DFT results

| Formula | Space group | Functional | Remark | Magnetic moment [μ_B/atom] |
|---|---|---|---|---|
| CaMgTl2 | Fm-3m | DFT (PBEsol) | - | 0.00 |
| Ca2O6SbSc | R3 | hybrid DFT (HSE06) | - | 0.00 |
| CaGeLi2O4 | I-42m | DFT (r2SCAN) | - | 0.00 |
| S2Se4Ti3 | P-3m1 | DFT (PBEsol) | - | 0.00 |
| CuKTe2 | P4/nmm | r2SCAN+rVV10 | - | 0.00 |
| Al3Au3Zr10 | Fmm2 | DFT-LDA | - | 0.00 |
| AsSiV | I4/mmm | DFT (r2SCAN) | the magnetic order is undecided | 0.00 |
| I2NbTaTe2 | Cm | r2SCAN+rVV10 | - | 0.00 |
| LuNaO2 | R-3m | hybrid DFT (HSE06) | - | 0.00 |
| AuNa2 | I4/mmm | r2SCAN+rVV10 | - | 0.00 |
| CeRuRh | Imma | DFT (r2SCAN) | - | 0.00 |
| AgInPb2S4 | C2/m | r2SCAN+rVV10 | - | 0.00 |
| Br2HgSe2Zn2 | P-4m2 | r2SCAN+rVV10 | - | 0.00 |
| CsAlCl4 | Pnma | r2SCAN+rVV10 | - | 0.00 |
| CsPSe4Zn | I222 | r2SCAN+rVV10 | - | 0.00 |
| O2RbTl | R-3m | DFT (r2SCAN) | - | 0.00 |